Calculations on the Cs5HBr4(100) surface [I4/mmm] (film thickness 10.1 Å) with HISS+SOC (remark: doubtful: it includes the strain energy of another functional's geometry) yield a surface energy of 0.2 J/m2.
With HSE06, we obtain for the Pd8Cr(100) surface [I4/mmm] (film thickness 16.4 Å) (remark: not the ground state; doubtful: it includes the strain energy of another functional's geometry) a surface energy of 1.5 J/m2.
With r2SCAN, we obtain for the ZnCd5Se6(10-10) surface [P31m] (film thickness 19.1 Å) a surface energy of 0.3 J/m2.
With vdW-DF2, we obtain for the (110) surface of RhCu8 [I4/mmm] (21.5 Å film) (remark: doubtful: it includes the strain energy of another functional's geometry) a surface energy of 1.0 J/m2.
With SOGGA, we obtain for the IrTi2Ge2(100) surface [P4/mnc] (film thickness 6.4 Å) (remark: doubtful: it includes the strain energy of another functional's geometry) a surface energy of 1.9 J/m2.
Calculations on the (10-10) surface of La3AgAl3Ge2 [P-62m] (18.9 Å film) with r2SCAN+SOC (remark: doubtful: it includes the strain energy of another functional's geometry) yield a surface energy of 0.9 J/m2.
Calculations on the ZnBe2Se3(010) surface [Cc] (film thickness 11.3 Å) with PBEsol yield a surface energy of 0.5 J/m2.
With HSE06, we obtain for the Au8Ge(110) surface [I4/mmm] (film thickness 12.3 Å) (remark: doubtful: it includes the strain energy of another functional's geometry) a surface energy of 0.9 J/m2.
Calculations on the V2NiS4(001) surface [C2/m] (film thickness 15.6 Å) with HSEsol (remark: doubtful: it includes the strain energy of another functional's geometry) yield a surface energy of 2.0 J/m2.
Calculations on the ZnCr2C(11-20) surface [R-3m] (film thickness 5.6 Å) with r2SCAN yield a surface energy of 1.8 J/m2.
Calculations on the (0001) surface of La2Se3 [R-3c] (6.5 Å film) with MS0 (remark: doubtful: it includes the strain energy of another functional's geometry) yield a surface energy of 0.6 J/m2.
Calculations on the NiIrTiSc(110) surface [F-43m] (film thickness 8.8 Å) with LDA (remark: doubtful: it includes the strain energy of another functional's geometry) yield a surface energy of 1.9 J/m2.
With SOGGA, we obtain for the Pd2YSi(11-20) surface [P6_3/mmc] (film thickness 10.6 Å) (remark: doubtful: it includes the strain energy of another functional's geometry) a surface energy of 1.6 J/m2.
Calculations on the In3PSb2(11-20) surface [P-3m1] (film thickness 6.0 Å) with PBEsol yield a surface energy of 0.6 J/m2.
Calculations on the Zn2CaSi2(100) surface [I4/mmm] (film thickness 8.3 Å) with LDA (remark: doubtful: it includes the strain energy of another functional's geometry) yield a surface energy of 1.0 J/m2.
With HSE06, we obtain for the RhRuZr4(110) surface [P4/mmm] (film thickness 9.3 Å) (remark: doubtful: it includes the strain energy of another functional's geometry) a surface energy of 1.8 J/m2.